Computed values

## Mn-Co compound MnCo7 (Fm-3m, no. 225), -1% biaxial strain parallel to (110)
SevenNet-l3i5 (machine-learned potential) results
average volume per atom: 10.2 Å^3/atom

## Pb6SiO8 (F-43m)
PBEsol results
average volume per atom: 19.7 Å^3/atom